Computed values

CCSD(T)//ωB97X-D3(BJ) predicts that gaseous Nb(OMe)2 (name: dimethoxoniobium) (remark: not checked against measurements; spin-contaminated) has a vertical EA of 0.50 eV.
PBE0-D3(BJ)//ωB97X-D3(BJ) gives gaseous InHI2 (name: hydridodiiodoindium) (remark: not checked against measurements; probably a little low, as the bonds to iodine come out too short) a vertical EA of 0.68 eV and an anion vertical detachment energy of 2.62 eV.